{"formula": "HgIn4P4S", "sg": "R3m", "xc": "HSE", "computed least direct gap [eV]": 1.17}
{"formula": "Ag2ZnGeS4", "sg": "P-42m", "case": "(110) surface", "xc": "r²SCAN", "surface energy [J/m2]": 0.4}
{"formula": "BeSnTe2", "sg": "P3m1", "xc": "r2SCAN+rVV10", "shear modulus [GPa]": 23, "Young's modulus [GPa]": 58}
{"formula": "LiAl2PS2", "sg": "I-4m2", "case": "temperature: 300, mass of: Li, mass: 24.3", "xc": "Boltzmann equation in r2SCAN, with Li's mass set to 24.3", "mean lattice thermal conductivity at 300 K by the Boltzmann equation in r2SCAN, with one element's mass changed [W/(m K)]": 20.39, "lattice thermal conductivity in its best direction at 300 K by the Boltzmann equation in r2SCAN, with one element's mass changed [W/(m K)]": 25.32, "lattice thermal conductivity in its worst direction at 300 K by the Boltzmann equation in r2SCAN, with one element's mass changed [W/(m K)]": 10.53, "ratio of the best direction's lattice thermal conductivity to the worst's at 300 K by the Boltzmann equation in r2SCAN, with one element's mass changed": 2.41, "mean lattice thermal conductivity with one isotope of each element at 300 K by the Boltzmann equation in r2SCAN, with one element's mass changed [W/(m K)]": 20.98, "mean width of the phonons, as a share of their frequency, at 300 K by the Boltzmann equation in r2SCAN, with one element's mass changed [%]": 0.79}
{"formula": "Sn4As", "sg": "R-3m", "xc": "r²SCAN", "spin polarisation of the current, negative for the minority spin [%]": 0.00, "lowest plasma frequency of any direction [eV]": 5.33, "highest plasma frequency of any direction [eV]": 6.82, "resistivity times mean free path [10⁻¹⁶ Ω m²]": 13.9, "resistivity times mean free path, along the best axis [10⁻¹⁶ Ω m²]": 12.2, "resistivity times mean free path, along the worst axis [10⁻¹⁶ Ω m²]": 19.4}
{"formula": "GaPF6", "sg": "R-3", "xc": "r²SCAN", "net moment [μB/atom]": 0.0}
{"formula": "Ba2SiSb4", "sg": "I-42d", "case": "temperature: 300, carriers: electrons, doping: 19", "xc": "r²SCAN", "ratio of the best axis's peak power factor with electrons at 300 K by AMSET to the worst axis's at that doping": 1.6, "peak figure of merit with electrons at 300 K for an assumed lattice": 0.26, "electrons' deformation potential [eV]": 1.8, "electronic permittivity, as AMSET was given it": 13.7, "static permittivity, as AMSET was given it": 22.2}
{"formula": "K2BiVO6", "sg": "Pnma", "xc": "HSE", "computed least direct gap [eV]": 2.83}
{"formula": "LiCaCuSiS4", "sg": "P31", "xc": "r2SCAN, for one domain at 0 K", "size of the longitudinal piezoelectric coefficient d along c [pC/N]": 7.2}
{"formula": "Ba2PtTiO6", "sg": "Fm-3m", "case": "(211) surface", "xc": "r²SCAN", "ionization energy [eV]": 5.1}
{"formula": "MgZrH4", "sg": "R-3m", "case": "spin-orbit: if heavy", "xc": "r²SCAN", "resistivity at 300 K of a square wire 8 nm wide in r2SCAN, with any correction for spin-orbit coupling [μΩ cm]": 23.1}
{"formula": "Pb4La4Ti7O24", "sg": "P1", "case": "(-111) surface", "xc": "r²SCAN", "surface energy [J/m2]": 0.9}